Relaxed structures from a DFT study of Mg at the coincidence interface of Cu(111) with Ta-terminated rock-salt TaN(111)

They can include metastable forms and reference structures, such as a clean host or a free molecule. Learned potentials proposed many of the starting structures, and made any amorphous part.

A periodic cell (Cu90MgN27Ta36), relaxed in r2SCAN with the first 31 atoms held:
154
Lattice="8.849 2.1896 0 -6.3207 6.5687 0 -0.1344 -0.0832 24.7872" pbc="T T T"
N 7.215 2.768 20.003
N 2.068 4.055 20.027
N 5.17 4.877 20.002
N -0.067 6.263 20.035
N 3.069 7.155 19.972
N 1.239 1.227 20.11
N 4.241 1.917 20.127
N -2.952 5.534 20.111
N -0.879 3.367 20.163
Ta 1.726 5.855 21.244
Ta 2.958 0.715 21.276
Ta 5.993 1.456 21.348
Ta 3.802 3.659 21.331
Ta 0.859 2.966 21.392
Ta -4.254 4.325 21.374
Ta -1.238 5.134 21.383
Ta -6.3 6.526 21.372
Ta -2.135 2.138 21.494
Cu 2.815 2.217 23.488
Cu 1.881 4.418 23.471
Cu -4.516 6.466 23.514
Cu 0.386 6.465 23.469
Cu 2.893 6.743 23.49
Cu -1.986 6.762 23.5
Cu 0.352 1.827 23.629
Cu 7.64 2.165 23.6
Cu 5.226 2.514 23.591
Cu -0.539 4.129 23.614
Cu -2.955 4.54 23.603
Cu 4.375 4.782 23.573
Cu -2.065 2.259 23.967
Cu 3.158 3.783 0.804
Cu -0.688 5.912 0.816
Cu 1.842 5.953 0.795
Cu 3.066 8.18 0.817
Cu 1.87 1.545 0.887
Cu 4.339 1.583 0.878
Cu 0.666 3.694 0.903
Cu -3.187 5.991 0.889
Cu 4.393 6.06 0.875
Cu 0.478 8.111 0.888
Cu -0.682 1.528 1.033
Cu -1.907 3.808 1.037
Cu 5.595 3.791 1.012
Cu -4.491 5.248 2.946
Cu 0.577 5.218 2.905
Cu 3.1 5.222 2.887
Cu 1.832 7.407 2.895
Cu 0.601 0.833 2.987
Cu 3.108 0.842 2.993
Cu -0.662 3.034 3.006
Cu 1.871 3.021 2.959
Cu 4.351 3.019 2.978
Cu 6.881 3.011 2.999
Cu 5.612 5.247 2.995
Cu -1.956 5.251 3.001
Cu -0.709 7.39 2.956
Cu -1.968 2.303 5.008
Cu 0.587 2.293 5.037
Cu 5.619 2.277 5.034
Cu 8.161 2.278 5.005
Cu -3.241 4.506 5.039
Cu -0.687 4.498 5.028
Cu 1.835 4.484 4.991
Cu 4.34 4.488 5.007
Cu 0.571 6.662 4.992
Cu 3.085 6.665 4.972
Cu 3.11 2.293 5.065
Cu -4.483 6.676 5.064
Cu -1.963 6.678 5.086
Cu -0.713 1.549 7.028
Cu -1.973 3.779 7.045
Cu 5.586 3.751 7.028
Cu 1.846 1.572 7.13
Cu 0.582 3.757 7.074
Cu 3.071 3.757 7.111
Cu 1.824 5.922 7.077
Cu 4.323 5.943 7.064
Cu -0.684 5.952 7.121
Cu 0.579 8.091 7.061
Cu 3.092 8.08 7.076
Cu 4.371 1.56 7.17
Cu -3.245 5.949 7.174
Cu -0.697 3.037 9.02
Cu 6.771 2.951 9.007
Cu 5.603 5.22 9.02
Mg 0.528 0.724 9.238
Cu 4.262 3.078 9.186
Cu -1.887 5.241 9.18
Cu 0.578 5.191 9.206
Cu 3.072 5.231 9.203
Cu 1.775 7.306 9.193
Cu 3.133 0.833 9.269
Cu 1.774 3.043 9.257
Cu -4.427 5.115 9.266
Cu -0.686 7.418 9.273
Cu -1.974 2.231 10.84
Cu 7.681 2.159 11.295
Cu 5.302 2.563 11.309
Cu -0.416 4.175 11.261
Cu -2.811 4.508 11.278
Cu 4.463 4.867 11.28
Cu 0.402 1.927 11.4
Cu 2.881 2.28 11.357
Cu 1.999 4.5 11.398
Cu -4.358 6.497 11.387
Cu 0.473 6.488 11.404
Cu -1.891 6.787 11.376
Cu 2.98 6.826 11.377
Ta -1.928 2.358 13.313
Ta 0.212 0.157 13.469
Ta 3.906 3.705 13.523
Ta -4.088 4.546 13.485
Ta -1.139 5.262 13.518
Ta 3.106 0.878 13.565
Ta 6 1.519 13.553
Ta 1.027 3.085 13.567
Ta 1.823 5.954 13.678
N 5.695 3.35 14.649
N 1.455 7.804 14.727
N -0.33 1.826 14.763
N -2.396 3.969 14.752
N 3.649 5.477 14.755
N -4.49 6.202 14.815
N 0.4 4.638 14.92
N -1.618 6.883 14.946
N 2.633 2.493 14.953
Ta 2.253 4.334 15.989
Ta 0.216 6.482 16.001
Ta 7.241 2.807 16.145
Ta 5.233 4.926 16.145
Ta 3.058 7.152 16.142
Ta 1.245 1.197 16.198
Ta 4.476 2.168 16.156
Ta -0.878 3.365 16.206
Ta -2.947 5.556 16.199
N 3.111 0.868 17.187
N 1.02 3.052 17.264
N -1.103 5.268 17.262
N 3.759 3.786 17.444
N 1.738 5.873 17.499
N -0.285 7.966 17.48
N -0.03 -0.031 17.599
N -4.232 4.332 17.591
N -2.108 2.154 17.678
Ta -0.269 1.841 18.714
Ta 2.549 2.358 18.701
Ta 5.403 3.084 18.705
Ta -2.368 4.01 18.708
Ta 0.352 4.538 18.703
Ta -4.47 6.222 18.664
Ta -1.755 6.8 18.707
Ta 3.38 5.322 18.89
Ta 1.251 7.529 18.903

A periodic cell (Cu90MgN27Ta36), relaxed in r2SCAN with the first 31 atoms held:
154
Lattice="8.849 2.1896 0 -6.3207 6.5687 0 -0.1344 -0.0832 24.7872" pbc="T T T"
N 7.215 2.768 20.003
N 2.068 4.055 20.027
N 5.17 4.877 20.002
N -0.067 6.263 20.035
N 3.069 7.155 19.972
N 1.239 1.227 20.11
N 4.241 1.917 20.127
N -2.952 5.534 20.111
N -0.879 3.367 20.163
Ta 1.726 5.855 21.244
Ta 2.958 0.715 21.276
Ta 5.993 1.456 21.348
Ta 3.802 3.659 21.331
Ta 0.859 2.966 21.392
Ta -4.254 4.325 21.374
Ta -1.238 5.134 21.383
Ta -6.3 6.526 21.372
Ta -2.135 2.138 21.494
Cu 2.815 2.217 23.488
Cu 1.881 4.418 23.471
Cu -4.516 6.466 23.514
Cu 0.386 6.465 23.469
Cu 2.893 6.743 23.49
Cu -1.986 6.762 23.5
Cu 0.352 1.827 23.629
Cu 7.64 2.165 23.6
Cu 5.226 2.514 23.591
Cu -0.539 4.129 23.614
Cu -2.955 4.54 23.603
Cu 4.375 4.782 23.573
Cu -2.065 2.259 23.967
Cu 3.158 3.79 0.803
Cu -0.686 5.918 0.813
Cu 1.844 5.96 0.792
Cu 3.068 8.188 0.814
Cu 1.871 1.552 0.886
Cu 4.339 1.59 0.875
Cu 0.667 3.7 0.904
Cu -3.185 5.997 0.885
Cu 4.396 6.066 0.873
Cu 0.48 8.119 0.886
Cu -0.68 1.536 1.034
Cu -1.905 3.813 1.035
Cu 5.594 3.797 1.011
Cu 0.58 5.23 2.9
Cu 3.102 5.235 2.884
Cu -4.485 5.258 2.94
Cu -0.706 7.403 2.946
Cu 1.836 7.421 2.889
Cu 0.605 0.845 2.988
Cu 3.111 0.852 2.985
Cu -0.66 3.044 3.01
Cu 1.871 3.032 2.96
Cu 4.346 3.03 2.975
Cu 6.882 3.023 2.998
Cu -1.95 5.261 2.995
Cu 5.619 5.253 2.995
Cu -1.957 2.311 5.022
Cu 0.59 2.308 5.047
Cu 5.611 2.299 5.02
Cu 8.165 2.296 5.002
Cu -3.226 4.515 5.028
Cu -0.68 4.513 5.028
Cu 1.838 4.5 4.984
Cu 4.341 4.501 5
Cu 0.574 6.681 4.978
Cu 3.091 6.689 4.967
Cu 3.101 2.297 5.067
Cu -4.475 6.69 5.06
Cu -1.95 6.695 5.067
Cu -0.689 1.554 7.05
Cu 5.589 3.773 7.033
Cu 1.828 5.95 7.05
Cu 4.328 5.966 7.036
Cu 0.556 8.126 7.025
Cu -1.953 3.785 7.054
Cu 0.59 3.783 7.079
Cu 3.07 3.758 7.09
Cu -5.749 5.939 7.078
Cu -3.205 5.964 7.127
Cu -0.671 5.97 7.119
Cu 1.829 1.569 7.166
Cu 4.364 1.575 7.161
Cu -0.66 3.007 9.03
Cu 6.82 2.996 9.002
Cu 5.586 5.272 9.02
Cu -4.437 5.211 9.148
Cu 3.07 5.221 9.135
Cu 1.77 7.398 9.087
Cu 0.528 0.737 9.194
Cu 3.097 0.846 9.25
Cu 4.285 3.087 9.171
Cu -1.874 5.242 9.179
Cu 0.604 5.226 9.22
Cu 1.773 3.014 9.251
Cu -0.692 7.443 9.256
Cu -1.998 2.28 10.844
Cu 7.709 2.228 11.247
Cu -0.489 4.207 11.243
Mg 2.995 6.805 11.247
Cu 0.417 1.956 11.292
Cu 5.347 2.507 11.281
Cu -2.918 4.531 11.26
Cu 4.465 4.757 11.258
Cu -4.394 6.594 11.342
Cu 2.933 2.316 11.354
Cu 1.928 4.462 11.393
Cu 0.437 6.524 11.423
Cu -1.923 6.768 11.354
Ta -1.947 2.349 13.32
Ta 0.191 0.156 13.47
Ta 6.001 1.515 13.546
Ta 1.01 3.062 13.535
Ta 3.894 3.706 13.527
Ta -4.085 4.533 13.534
Ta -1.147 5.256 13.515
Ta 3.1 0.873 13.556
Ta 1.818 5.946 13.744
N 5.681 3.336 14.656
N -0.335 1.821 14.759
N -2.394 3.96 14.764
N 3.645 5.461 14.804
N -4.498 6.215 14.809
N 1.445 7.812 14.753
N 2.623 2.487 14.943
N 0.372 4.601 14.905
N -1.621 6.889 14.941
Ta 2.222 4.317 15.98
Ta 0.207 6.457 15.988
Ta 3.07 7.169 16.148
Ta 1.246 1.2 16.198
Ta 4.471 2.167 16.165
Ta 7.24 2.814 16.156
Ta -0.883 3.355 16.204
Ta 5.24 4.912 16.162
Ta -2.955 5.562 16.197
N 3.108 0.865 17.188
N 1.015 3.049 17.273
N -1.109 5.263 17.262
N 3.749 3.789 17.438
N 1.741 5.876 17.488
N -0.28 7.958 17.468
N -0.033 -0.029 17.603
N -4.226 4.327 17.591
N -2.108 2.156 17.692
Ta -0.27 1.842 18.717
Ta 2.553 2.358 18.703
Ta 5.402 3.081 18.701
Ta -2.365 4.012 18.713
Ta 0.353 4.541 18.705
Ta -4.471 6.218 18.664
Ta -1.753 6.803 18.707
Ta 3.381 5.319 18.886
Ta 1.247 7.532 18.903

A periodic cell (Cu90MgN27Ta36), relaxed in r2SCAN with the first 31 atoms held:
154
Lattice="8.849 2.1896 0 -6.3207 6.5687 0 -0.1344 -0.0832 24.7872" pbc="T T T"
N 7.215 2.768 20.003
N 2.068 4.055 20.027
N 5.17 4.877 20.002
N -0.067 6.263 20.035
N 3.069 7.155 19.972
N 1.239 1.227 20.11
N 4.241 1.917 20.127
N -2.952 5.534 20.111
N -0.879 3.367 20.163
Ta 1.726 5.855 21.244
Ta 2.958 0.715 21.276
Ta 5.993 1.456 21.348
Ta 3.802 3.659 21.331
Ta 0.859 2.966 21.392
Ta -4.254 4.325 21.374
Ta -1.238 5.134 21.383
Ta -6.3 6.526 21.372
Ta -2.135 2.138 21.494
Cu 2.815 2.217 23.488
Cu 1.881 4.418 23.471
Cu -4.516 6.466 23.514
Cu 0.386 6.465 23.469
Cu 2.893 6.743 23.49
Cu -1.986 6.762 23.5
Cu 0.352 1.827 23.629
Cu 7.64 2.165 23.6
Cu 5.226 2.514 23.591
Cu -0.539 4.129 23.614
Cu -2.955 4.54 23.603
Cu 4.375 4.782 23.573
Cu -2.065 2.259 23.967
Cu 3.162 3.789 0.803
Cu -0.684 5.917 0.812
Cu 1.847 5.959 0.791
Cu 3.07 8.186 0.814
Cu 1.874 1.55 0.887
Cu 4.341 1.589 0.878
Cu 0.672 3.698 0.898
Cu -3.183 5.998 0.887
Cu 4.4 6.067 0.871
Cu 0.48 8.116 0.885
Cu -0.678 1.533 1.031
Cu -1.902 3.814 1.032
Cu 5.597 3.796 1.012
Cu 0.586 5.226 2.892
Cu 3.11 5.238 2.881
Cu -4.483 5.259 2.943
Cu 1.838 7.418 2.886
Cu 0.61 0.841 2.987
Cu 3.113 0.853 2.997
Cu -0.654 3.042 2.999
Cu 1.879 3.032 2.956
Cu 4.352 3.028 2.979
Cu 6.887 3.018 2.994
Cu -1.948 5.262 2.992
Cu 5.623 5.255 2.991
Cu -0.705 7.399 2.951
Cu -1.951 2.309 5.004
Cu 0.602 2.306 5.029
Cu 5.62 2.289 5.022
Cu 8.171 2.288 4.999
Cu -3.225 4.52 5.024
Cu -0.674 4.512 5.009
Cu 1.857 4.507 4.976
Cu 4.35 4.503 4.998
Cu 0.578 6.668 4.973
Cu 3.091 6.695 4.969
Cu 3.109 2.304 5.083
Cu -4.474 6.69 5.077
Cu -1.954 6.691 5.084
Cu -0.678 1.552 7.018
Cu -1.946 3.787 7.022
Cu 0.621 3.792 7.028
Cu 5.602 3.767 7.015
Cu 4.319 5.981 7.023
Cu 0.576 8.088 7.016
Cu 3.092 3.775 7.118
Cu -5.748 5.94 7.113
Cu -0.675 5.959 7.117
Cu 1.84 5.953 7.072
Cu 1.838 1.576 7.171
Cu 4.372 1.575 7.175
Cu -3.221 5.954 7.169
Cu 6.847 2.941 8.942
Cu -0.606 3.038 8.953
Cu 5.571 5.297 8.957
Cu 0.523 0.763 9.194
Cu 1.803 3.027 9.247
Cu 4.319 3.108 9.194
Cu -4.469 5.197 9.246
Cu -1.868 5.226 9.187
Cu 0.612 5.224 9.19
Cu 3.079 5.252 9.194
Cu 1.818 7.371 9.181
Cu 3.099 0.843 9.261
Cu -0.681 7.435 9.255
Mg -1.963 2.278 10.784
Cu 7.768 2.165 11.248
Cu -0.415 4.238 11.25
Cu 0.482 1.959 11.299
Cu 5.35 2.532 11.309
Cu -2.871 4.575 11.287
Cu 4.438 4.855 11.283
Cu -4.415 6.551 11.348
Cu 2.946 2.31 11.351
Cu 1.983 4.502 11.38
Cu 0.486 6.535 11.389
Cu -1.895 6.791 11.36
Cu 3.003 6.808 11.38
Ta -1.959 2.358 13.445
Ta 0.203 0.164 13.459
Ta 3.092 0.871 13.548
Ta 5.994 1.508 13.546
Ta 1.016 3.077 13.534
Ta 3.893 3.7 13.52
Ta -4.112 4.534 13.498
Ta -1.151 5.267 13.511
Ta 1.812 5.947 13.674
N 5.659 3.319 14.683
N 1.449 7.806 14.72
N -0.312 1.82 14.774
N -2.413 4.003 14.774
N 3.637 5.467 14.783
N -4.5 6.204 14.809
N 2.625 2.495 14.942
N 0.386 4.631 14.905
N -1.624 6.89 14.94
Ta 2.228 4.332 15.978
Ta 0.213 6.479 15.999
Ta 3.049 7.163 16.141
Ta 1.24 1.193 16.199
Ta 4.469 2.163 16.173
Ta 7.243 2.8 16.157
Ta -0.884 3.364 16.204
Ta 5.244 4.929 16.162
Ta -2.956 5.567 16.208
N 3.102 0.872 17.19
N 1.013 3.052 17.265
N -1.104 5.267 17.259
N 3.753 3.795 17.429
N 1.736 5.873 17.496
N -0.284 7.962 17.483
N -0.031 -0.029 17.606
N -4.236 4.331 17.585
N -2.104 2.15 17.688
Ta -0.269 1.846 18.717
Ta 2.553 2.364 18.701
Ta 5.396 3.086 18.7
Ta -2.369 4.008 18.708
Ta 0.352 4.542 18.709
Ta -4.471 6.219 18.664
Ta -1.756 6.801 18.707
Ta 3.377 5.321 18.886
Ta 1.252 7.528 18.909

A periodic cell (Cu90MgN27Ta36), relaxed in r2SCAN with the first 31 atoms held:
154
Lattice="8.849 2.1896 0 -6.3207 6.5687 0 -0.1344 -0.0832 24.7872" pbc="T T T"
N 7.215 2.768 20.003
N 2.068 4.055 20.027
N 5.17 4.877 20.002
N -0.067 6.263 20.035
N 3.069 7.155 19.972
N 1.239 1.227 20.11
N 4.241 1.917 20.127
N -2.952 5.534 20.111
N -0.879 3.367 20.163
Ta 1.726 5.855 21.244
Ta 2.958 0.715 21.276
Ta 5.993 1.456 21.348
Ta 3.802 3.659 21.331
Ta 0.859 2.966 21.392
Ta -4.254 4.325 21.374
Ta -1.238 5.134 21.383
Ta -6.3 6.526 21.372
Ta -2.135 2.138 21.494
Cu 2.815 2.217 23.488
Cu 1.881 4.418 23.471
Cu -4.516 6.466 23.514
Cu 0.386 6.465 23.469
Cu 2.893 6.743 23.49
Cu -1.986 6.762 23.5
Cu 0.352 1.827 23.629
Cu 7.64 2.165 23.6
Cu 5.226 2.514 23.591
Cu -0.539 4.129 23.614
Cu -2.955 4.54 23.603
Cu 4.375 4.782 23.573
Cu -2.065 2.259 23.967
Cu 3.169 3.79 0.808
Cu -0.676 5.917 0.815
Cu -5.771 5.997 0.815
Cu 1.855 5.958 0.796
Cu 1.88 1.552 0.888
Cu 4.35 1.59 0.88
Cu 0.678 3.7 0.902
Cu -3.176 5.999 0.886
Cu 4.406 6.066 0.876
Cu 0.49 8.115 0.889
Cu -0.673 1.534 1.031
Cu -1.896 3.814 1.033
Cu 5.605 3.795 1.017
Cu 0.599 5.228 2.902
Cu 3.123 5.236 2.894
Cu -4.469 5.26 2.945
Cu 1.857 7.418 2.893
Cu 0.618 0.846 2.985
Cu 3.125 0.856 2.992
Cu -0.644 3.043 3.003
Cu 1.89 3.035 2.962
Cu 4.367 3.029 2.99
Cu 6.899 3.014 2.999
Cu -1.936 5.262 2.992
Cu 5.634 5.254 2.999
Cu -0.69 7.4 2.954
Cu -1.937 2.299 5.008
Cu 0.613 2.315 5.04
Cu 5.64 2.285 5.039
Cu 8.189 2.29 5.008
Cu -3.207 4.517 5.031
Cu -0.66 4.513 5.015
Cu 1.868 4.507 4.994
Cu 4.369 4.502 5.019
Cu 0.608 6.682 4.979
Cu 3.122 6.691 4.985
Cu 3.125 2.306 5.085
Cu -4.465 6.699 5.059
Cu -1.938 6.694 5.071
Cu -0.655 1.551 7.031
Cu -1.926 3.761 7.03
Cu 5.622 3.752 7.04
Cu 0.617 3.801 7.069
Cu 3.104 3.776 7.123
Cu -5.723 5.936 7.106
Cu -3.222 5.968 7.129
Cu -0.629 5.982 7.08
Cu 1.876 5.961 7.078
Cu 4.368 5.971 7.07
Cu 0.607 8.117 7.062
Cu 1.852 1.588 7.166
Cu 4.388 1.561 7.18
Cu -0.571 2.976 9.014
Cu 6.896 3.022 9.008
Cu 5.614 5.225 9.024
Cu 0.579 0.737 9.183
Cu 4.315 3.09 9.192
Cu 0.692 5.231 9.2
Cu 3.125 5.248 9.213
Mg -1.839 5.255 9.231
Cu 1.841 7.387 9.195
Cu 3.092 0.883 9.268
Cu 1.823 3.041 9.265
Cu -4.47 5.17 9.258
Cu -0.628 7.522 9.274
Cu -1.913 2.323 10.839
Cu 7.747 2.203 11.246
Cu 0.48 1.914 11.292
Cu 5.388 2.638 11.312
Cu -0.348 4.185 11.289
Cu 4.503 4.901 11.298
Cu 2.954 2.313 11.368
Cu 2.045 4.516 11.397
Cu -2.791 4.55 11.405
Cu -4.357 6.523 11.351
Cu 0.497 6.521 11.383
Cu 2.998 6.835 11.405
Cu -1.861 6.879 11.4
Ta -1.973 2.357 13.315
Ta 0.198 0.162 13.457
Ta 5.987 1.52 13.54
Ta 1.014 3.066 13.537
Ta 3.896 3.703 13.526
Ta -4.126 4.536 13.543
Ta -1.153 5.266 13.522
Ta 3.088 0.872 13.563
Ta 1.799 5.944 13.68
N -0.347 1.831 14.745
N 5.68 3.338 14.666
N 1.438 7.805 14.709
N -2.402 3.966 14.763
N 3.624 5.458 14.793
N -4.512 6.215 14.824
N 2.622 2.493 14.945
N 0.384 4.626 14.906
N -1.626 6.891 14.945
Ta 2.222 4.324 15.98
Ta 0.211 6.479 16.003
Ta 7.246 2.801 16.143
Ta 3.037 7.159 16.138
Ta 1.225 1.207 16.191
Ta 4.467 2.164 16.165
Ta -0.884 3.364 16.206
Ta 5.242 4.918 16.157
Ta -2.953 5.562 16.203
N 3.093 0.869 17.185
N 1.013 3.05 17.273
N -1.109 5.269 17.261
N 3.749 3.792 17.432
N 1.734 5.872 17.496
N -0.286 7.966 17.482
N -0.025 -0.033 17.603
N -4.24 4.334 17.578
N -2.106 2.148 17.683
Ta -0.27 1.839 18.714
Ta 2.554 2.362 18.701
Ta 5.394 3.087 18.702
Ta -2.373 4.008 18.708
Ta 0.349 4.54 18.703
Ta -4.467 6.219 18.666
Ta -1.759 6.802 18.705
Ta 3.377 5.321 18.883
Ta 1.25 7.53 18.909

A periodic cell (Cu90MgN27Ta36), relaxed in r2SCAN with the first 31 atoms held:
154
Lattice="8.849 2.1896 0 -6.3207 6.5687 0 -0.1344 -0.0832 24.7872" pbc="T T T"
N 7.215 2.768 20.003
N 2.068 4.055 20.027
N 5.17 4.877 20.002
N -0.067 6.263 20.035
N 3.069 7.155 19.972
N 1.239 1.227 20.11
N 4.241 1.917 20.127
N -2.952 5.534 20.111
N -0.879 3.367 20.163
Ta 1.726 5.855 21.244
Ta 2.958 0.715 21.276
Ta 5.993 1.456 21.348
Ta 3.802 3.659 21.331
Ta 0.859 2.966 21.392
Ta -4.254 4.325 21.374
Ta -1.238 5.134 21.383
Ta -6.3 6.526 21.372
Ta -2.135 2.138 21.494
Cu 2.815 2.217 23.488
Cu 1.881 4.418 23.471
Cu -4.516 6.466 23.514
Cu 0.386 6.465 23.469
Cu 2.893 6.743 23.49
Cu -1.986 6.762 23.5
Cu 0.352 1.827 23.629
Cu 7.64 2.165 23.6
Cu 5.226 2.514 23.591
Cu -0.539 4.129 23.614
Cu -2.955 4.54 23.603
Cu 4.375 4.782 23.573
Cu -2.065 2.259 23.967
Cu 3.162 3.788 0.804
Cu -0.683 5.916 0.812
Cu 1.847 5.958 0.794
Cu 3.071 8.185 0.816
Cu 1.871 1.549 0.888
Cu 4.341 1.588 0.875
Cu 0.67 3.699 0.902
Cu -3.184 5.995 0.885
Cu 4.4 6.063 0.875
Cu 0.483 8.116 0.89
Cu -0.679 1.532 1.036
Cu -1.901 3.811 1.035
Cu 5.599 3.793 1.015
Cu 0.585 5.228 2.899
Cu 3.109 5.233 2.886
Cu -4.482 5.254 2.944
Cu -0.707 7.401 2.947
Cu 1.841 7.418 2.895
Cu 0.607 0.84 2.996
Cu 3.11 0.846 2.986
Cu -0.655 3.04 3.01
Cu 1.874 3.029 2.958
Cu 4.352 3.024 2.979
Cu 6.888 3.017 3.007
Cu 5.625 5.249 2.997
Cu -1.944 5.259 2.99
Cu -1.95 2.305 5.027
Cu 0.595 2.304 5.05
Cu 5.619 2.293 5.035
Cu 8.171 2.288 5.022
Cu -3.214 4.514 5.021
Cu -0.67 4.511 5.022
Cu 1.846 4.5 4.981
Cu 4.351 4.496 5.002
Cu 0.573 6.685 4.973
Cu 3.099 6.686 4.976
Cu 3.102 2.287 5.058
Cu -4.478 6.68 5.077
Cu -1.955 6.687 5.069
Cu -1.936 3.786 7.044
Cu 5.596 3.77 7.049
Cu 1.819 5.963 7.041
Cu 4.357 5.969 7.032
Cu -0.68 1.55 7.056
Cu 3.082 3.743 7.074
Cu 0.608 3.786 7.079
Cu -5.746 5.917 7.127
Cu -0.676 5.971 7.104
Cu 0.569 8.119 7.061
Cu 1.833 1.561 7.167
Cu 4.364 1.561 7.15
Cu -3.219 5.952 7.153
Cu -0.647 3.013 9.027
Cu 6.839 3.004 9.023
Cu 5.649 5.285 9.029
Cu 0.533 0.747 9.198
Cu 4.325 3.041 9.162
Cu 0.549 5.223 9.195
Mg 3.077 5.239 9.231
Cu -1.887 5.26 9.169
Cu 1.781 7.416 9.197
Cu 3.105 0.851 9.262
Cu 1.765 2.982 9.264
Cu -4.434 5.23 9.255
Cu -0.68 7.442 9.255
Cu -1.95 2.289 10.858
Cu 0.45 1.954 11.303
Cu 7.75 2.212 11.267
Cu 5.37 2.589 11.298
Cu -0.422 4.21 11.251
Cu -2.83 4.567 11.273
Cu 2.949 2.317 11.355
Cu 4.515 4.877 11.358
Cu 0.503 6.529 11.387
Cu -4.394 6.56 11.359
Cu -1.876 6.817 11.366
Cu 3.001 6.845 11.424
Cu 1.982 4.494 11.465
Ta -1.943 2.356 13.326
Ta 0.208 0.162 13.475
Ta 5.996 1.517 13.539
Ta 3.902 3.699 13.544
Ta -4.089 4.548 13.496
Ta -1.139 5.265 13.513
Ta 3.103 0.873 13.558
Ta 1.012 3.064 13.551
Ta 1.817 5.953 13.698
N 5.692 3.34 14.659
N 1.445 7.809 14.726
N -0.34 1.827 14.763
N -2.396 3.97 14.756
N 3.648 5.475 14.762
N -4.494 6.205 14.818
N 0.396 4.627 14.914
N -1.619 6.887 14.943
N 2.619 2.487 14.951
Ta 2.245 4.33 15.986
Ta 0.21 6.481 16.001
Ta 7.239 2.805 16.146
Ta 5.232 4.927 16.15
Ta 3.053 7.149 16.14
Ta 1.241 1.201 16.196
Ta 4.469 2.167 16.162
Ta -0.879 3.367 16.208
Ta -2.951 5.557 16.199
N 3.105 0.866 17.188
N 1.019 3.052 17.268
N -1.106 5.269 17.262
N 3.754 3.788 17.442
N 1.735 5.873 17.498
N -0.285 7.966 17.48
N -0.029 -0.034 17.599
N -4.234 4.334 17.59
N -2.11 2.153 17.679
Ta -0.271 1.839 18.712
Ta 2.551 2.358 18.703
Ta 5.399 3.085 18.704
Ta -2.369 4.008 18.709
Ta 0.351 4.538 18.705
Ta -4.469 6.222 18.666
Ta -1.755 6.8 18.708
Ta 3.378 5.322 18.888
Ta 1.251 7.529 18.905
